1. ZnAlSbSe (R3m): WC V/N 26.6 Å³/atom
2. RuIr<sub>3</sub> (Pm-3m): PET-OMat-S (machine-learned potential) V/N 14.3 Å³/atom